Computed values

CdAlSbS (R3m), Al vacancy, in the growth that favours it most by r²SCAN+rVV10 with HSE06 band edges (remark: further charges may be stable) -> ΔH_f (E_F = E_VBM + E_g/2) 2.69 eV
zinc-blende GaSb (F-43m), Mg-on-Ga substitution (MgGa), in the growth that favours it most by r²SCAN+rVV10 with HSE06 band edges -> ΔH_f (E_F = E_VBM + E_g/2) 0.36 eV